DFT results

harmonic transition-state theory on optB88-vdW//rev-vdW-DF2 run on surface SiH3CH3 splitting into CH3 and SiH3, all adsorbed, on Co/Si-terminated CoSi(100) precovered with 2.6 acac per nm², 1.56 nm² cell, acac: acetylacetonate (remark: the same calculation in rev-vdW-DF2 missed its lab check on clean surfaces' barriers; no saddle, and the path may rise further) finished: log10 of the rate constant of the forward reaction in s⁻¹ at 200 °C = -3.0, log10 of the rate constant of the forward reaction in s⁻¹ at 300 °C = -0.7, log10 of the rate constant of the forward reaction in s⁻¹ at 400 °C = 0.9, log10 kb (s⁻¹ per site, unit coverages) at 300 °C = 8.6, log10 of the reactive sticking coefficient at 300 °C, neglecting site blocking by the layer = -12.0
hybrid DFT (HSE06) run on baddeleyite-type hafnium(IV) oxide, C_O-W_Hf associate, charge -1, spin 1/2, on the O site with 4 Hf at a mean 2.20 Å, about C1 symmetry, nucleus: Hf with 6 O at 2.06 to 2.24 Å and 1 C at 2.29 Å, 3.53 Å from the atom with the most spin (remark: hardly checked against measurements for such a metal; the isotropic part lacks core polarization) finished: smallest-magnitude principal value of the ¹⁷⁷Hf hyperfine tensor = -7.87 MHz, principal component of A(¹⁷⁷Hf) with the second-largest magnitude = -8.00 MHz, ¹⁷⁷Hf HFC principal value Aii (greatest in magnitude) = -10.8 MHz
DD-PBE0 run on an O vacancy holding one H in amorphous In-Ga-Mg oxide (In:Ga:Mg = 1:1:1) (remark: a learned potential made the glass; not checked against measurements) finished: σ(ΔE) over sites per H for vacancy filling from H2(g), q_empty = 0, q_filled = +1, EF = E_CBM = 0.47 eV, σ(ΔE) over sites per H for vacancy filling from H2(g), q_empty = +2, q_filled = +1, EF = E_CBM = 0.47 eV
RPBE on rescaled r2SCAN geometries run on TaSi2 (tantalum disilicide) (P6222, No. 180), isolated 0.66 nm thick (0001) slab, 3 atomic layers finished: density of states at the Fermi level = 1.11 states/(eV atom)
DFT (r2SCAN) run on a-InGaZnO4 at a low density of 4.75 g/cm³, O atom (neighbours Ga at 1.90 Å (which has 3 O), In at 2.21 Å (6 O), In at 2.23 Å (5 O), Zn at 2.35 Å (4 O); 2.82 Å from the defect) at an O vacancy holding one H (charge 0; as H on metal; the missing O was bonded to 2 In, 1 Ga and 1 Zn; nearest metals In at 1.9 Å, In at 2.5 Å, Zn at 2.6 Å, Ga at 2.9 Å and Zn at 3.4 Å) (remark: not checked against measurements; a learned potential made the glass; it may ionize in a larger cell; this form is never the stable one in HSE06) finished: ¹⁷O isotropic hyperfine coupling constant = -102 MHz, oxygen-17 principal hyperfine parameter A of smallest magnitude = -91.0 MHz, ¹⁷O hyperfine principal value (intermediate in magnitude) = -91.0 MHz, ¹⁷O HFC tensor principal value of greatest magnitude = -125 MHz
r2SCAN on HSE06 geometries run on monoclinic zirconium(IV) oxide (P21/c, No. 14), Ru_Zr center, charge 0, spin 1, about C1 symmetry, nucleus: O with 1 Ru at 2.02 Å and 2 Zr at 2.12 to 2.18 Å, 2.02 Å from the atom with the most spin finished: ¹⁷O nuclear quadrupole coupling e²Qq/h = -4.68 MHz, net spin within the atom's Voronoi cell = 0.063 electrons
r2SCAN-D4//ωB97X-D3(BJ) run on the gas-phase protolysis MoCp2Cl2 + N2H4 → Mo(NH2NH)CpCl2 + CpH (remark: the same calculation in ωB97M-V missed its lab check on activation energies; a far lower saddle may exist) finished: ΔH‡ (298 K, singlet path, vs. separated reactants) = 47.5 kJ mol⁻¹
rev-vdW-DF2 run on CH2CHCCH(ads) → CHCHCCH(ads) + H(ads) on the Rh(100) surface finished: carbon-hydrogen distance in the activated complex (bond being broken) = 1.62 angstrom, transition-state imaginary-mode wavenumber with immobile slab atoms, sign dropped = 776 cm⁻¹, net charge on the adsorbate at the saddle point (Bader partitioning) = -0.50 e, zero-point energy contribution to the forward activation barrier = -0.13 eV
DD-r2SCAN + one-dimensional multiphonon theory with HSE06 coupling run on bixbyite diindium trioxide, Te_O center, net spin 0 μB at charge +4 and 1 μB at charge +3 (remark: it has rearranged away from the named sites; one charge is never the lowest (negative U); from an extrapolated curve; near or past the s-wave limit, so it only shows fast capture; such values missed their lab check badly, and real capture can be far faster) finished: electron capture cross section by direct multiphonon emission at 300 K for the defect in charge state +4 = 6.4e-13 cm²
RPBE//rev-vdW-DF2 run on reaction MoCp2Cl2* → Mo(cyclo[CCHCHCHCH])CpCl2* + H* on Mo(110) precovered with 11.4 Si per nm², 1.75 nm² cell (remark: the surface itself rearranges; it binds differently on the clean surface) finished: coverage-induced shift of the transition-state energy from its clean-surface value, both relative to the gas phase = 1.67 eV
hybrid DFT (HSE06) run on zircon-type hafnium(IV) silicate, Zn_Hf center, net spin 2 μB at charge +2 and 1 μB at charge +1 (remark: the same atoms are lower as another defect; such energies were too low in their lab check) finished: Eem for electron capture at q = +2 (vertical, if radiative) = 5.84 eV, E_abs for hole photoemission to the valence band from q = +2 (vertical) = 1.40 eV
DD-PBE0 on HSE06 geometries run on wurtzite GaN (P63mc), As on N's site next to Mn on Ga's site, charge +1, spin 3/2, about Cs symmetry, nucleus: Ga with 4 N at 1.92 to 1.98 Å, 2.88 Å from the atom with the most spin (remark: the isotropic part lacks core polarization) finished: gallium-69 contact hyperfine constant = 17.7 MHz, axial hyperfine coupling constant b of ⁶⁹Ga (with A∥ = a + 2b) = 1.03 MHz